Crystal  Space group  Case  Functional  Volume [Å³/atom]
As1 Nb1 Se8 Tl6  P-43m  -1% equibiaxial strain in (001)  PET-OMAD-S (machine-learned potential)  28.6